formula  symmetry  method  remark  top zone-centre optical mode [cm-1]
RbAgGaF6  C2, #5  DFT (PBEsol)  without LO-TO splitting  523
ordered NbW0.8Mo0.2  P4/mmm, #123  PET-OMAD-S (machine-learned potential)  without LO-TO splitting  240
ScTiIrNi  F-43m  MACE-MPA-0 (machine-learned potential)  without LO-TO splitting  251
CaAg2Ga2  P4/nmm, #129  SevenNet-0 (machine-learned potential)  without LO-TO splitting  205